Q: What does r2SCAN+rVV10 give for Pt2Au3 (space group R-3m)?
A: The volume per atom is 16.4 A^3/atom.